DFT results

PBEsol on r2SCAN geometries run on hexagonal tungsten monocarbide (P-6m2, hexagonal), rhenium replacing tungsten (remark: not checked against measurements) finished: heat of solution of rhenium (references: bulk Re and bulk W) = 0.14 eV
PBE0-D3(BJ)/SMD//B3LYP-D4 with no outer waters run on aqueous conversion of [Ni(C3H4N2)2(OH)(H2O)3]⁺ (octahedral, triplet, ligand bound by 2 ring N, protonated at ring N ×2) to [Ni(C3H3N2)(C3H4N2)(H2O)4]⁺ (octahedral, triplet, ligand bound by 2 ring N, protonated at ring N), balanced by liquid water; ligand, in any protonation state: pyrazole (remark: not checked against measurements) finished: standard Gibbs energy change (ΔG°, 25 °C) = -4.0 kJ/mol
HSE06 run on monoclinic hafnium dioxide (P21/c, monoclinic), complex formed by sulfur replacing oxygen and carbon replacing oxygen, charge +1, spin 1/2, on the O site with 3 Hf at a mean 2.08 Å and the O site with 3 Hf at a mean 2.08 Å, about C1 symmetry, nucleus: O with 3 Hf at 2.04 to 2.14 Å, 2.77 Å from the atom with the most spin finished: site-projected net spin of p character (PAW sphere) = 0.014 electrons
r2SCAN on r2SCAN+rVV10 geometries run on bare (0001)-oriented cobalt surface, adsorbed product of the step Co(C5H5)(CO)* → Co(C5H5)* + CO* (earlier: CoCp(CO)2 dissociates at its bond to CO), adsorbed at an areal density of 1.19/nm² (remark: the product may have lower forms) finished: work function of the adsorbate-covered surface = 4.82 eV
RPBE on r2SCAN geometries run on cubic gallium(III) phosphide (F-43m, cubic), lattice P atom given an initial recoil energy, 4-fold coordinated by Ga, 144 atoms in the cell, 0 K, knock-on direction ≈3° from [111] and 68° from an outward bond vector, Ga atom 4.0 Å ahead and 2.0 Å off that line, one run with recoil energy 11.9 eV (remark: not checked against measurements) finished: stored energy of the relaxed damage = 3.35 eV
r2SCAN+rVV10 run on clean TiN(100), Si atom (in Br3Si; bonded to 3 Br, and to Ti of the surface) of reacted SiBr4 (split into Br3Si (on Ti) and Br (on Ti)), adsorbed at an areal density of 0.86/nm² (remark: other products may be lower) finished: shortest Si-Br bond distance = 2.24 Å, longest Si–Br bond length = 2.41 Å, adsorbate–substrate bond distance d(Si–Ti) = 2.68 Å, vertical distance above the highest heavy atom of the adsorbate-free surface = 2.5 Å
HSE06 on r2SCAN geometries run on amorphous In-Zn oxide (In:Zn = 5:1), nearest metal to an H on metal at an O vacancy holding one H (charge +1) (remark: such values missed their lab check, which had only other elements; a learned potential made the glass; some sites include a lasting rearrangement of the glass) finished: mean abs(C_Q) of ¹¹⁵In over 14 sites where the atom is In = 218 MHz, minimum magnitude of the ¹¹⁵In quadrupolar coupling constant C_Q over 14 In sites = 142 MHz, upper end of the range of ¹¹⁵In C_Q magnitudes at 14 indium sites = 384 MHz, 1σ spread in the magnitude of C_Q(¹¹⁵In) across 14 In sites = 80 MHz, average absolute quadrupolar coupling constant C_Q of In-115, 7 sites bonded to 4 O and 1 H = 234 MHz, average absolute quadrupolar coupling constant C_Q of In-115, 6 sites bonded to 5 O and 1 H = 170 MHz
HSE06 run on polar Pca2₁ Hf0.5Zr0.5O2 containing Tm on 12.5% of cation sites together with compensating O-site vacancies on 3.12% of O sites, σ = 0, Hf14Zr14Tm4O62 SQS (one configuration), monodomain, direction 1 = longest axis, direction 3 = +P defined from the fluorite structure (remark: not checked against measurements) finished: elastic stiffness constant C11 = 320 GPa, elastic stiffness constant C22 = 389 GPa, elastic stiffness constant C33 = 393 GPa, elastic stiffness constant C23 = 131 GPa, elastic stiffness constant C13 = 102 GPa, elastic stiffness constant C12 = 134 GPa
HSE06 run on α-quartz germanium oxide (P3121, trigonal), rhodium replacing germanium finished: distance between Rh and its nearest neighbor O in the 0 charge state = 1.85 Å, Rh displacement from the ideal lattice site, charge state 0 = 0.39 Å, distance between Rh and its nearest neighbor O in the -1 charge state = 1.93 Å, Rh displacement from the ideal lattice site, charge state -1 = 0.08 Å
r2SCAN ΔSCF on r2SCAN+rVV10 geometries run on bare (0001)-oriented ruthenium surface, C atom (bonded to N and 3 C; one of 2 alike) of intact adsorbed SiH2(NHtBu)2, adsorbed at an areal density of 0.63/nm² (remark: not checked against measurements; at best metastable, as a reacted form is lower) finished: core-level C 1s binding-energy shift (relative to C bonded to N and 3 C in gaseous SiH2(NHtBu)2, after adding the adsorbate-free surface's work function) = -0.52 eV, initial-state part of the C 1s shift (relative to C bonded to N and 3 C in gaseous SiH2(NHtBu)2, after adding the adsorbate-free surface's work function) = 1.12 eV, final-state (screening) part of the C 1s shift (relative to C bonded to N and 3 C in gaseous SiH2(NHtBu)2, after adding the adsorbate-free surface's work function) = -1.64 eV
DD-RSH-CAM run on orthorhombic silicon carbodiimide nitride (Aea2, orthorhombic), gold replacing silicon (remark: this charge state isn't settled) finished: distance between Au and its nearest neighbor N in the -3 charge state = 2.04 Å, Au displacement from the ideal lattice site, charge state -3 = 1.05 Å
r2SCAN+rVV10 run on hydroxylated (101) surface of α-cristobalite SiO2, 4.9 OH nm⁻², all single silanols, reaction O-Mn(EtCp)* + N2H4 → O-Mn(NHNH2)* + EtCpH (co-reactant's ligand exchange; following O-H* + Mn(EtCp)2 → O-Mn(EtCp)* + EtCpH; the grafted Mn is bonded to one O and one OH of the surface), 1.63 nm² surface cell finished: R(H-C) in the transition-state geometry, new bond = 1.26 Å, R(Mn-N) in the transition-state geometry, new bond = 2.06 Å, d(N–H) at the TS (bond cleaved) = 1.56 Å, TS bond length r(Mn–C), shortest of 5 bonds broken in the reaction = 2.35 Å, length of the longest of 5 scissile Mn–C bonds in the TS geometry = 3.06 Å, lower bound on the TS imaginary frequency = 531 cm⁻¹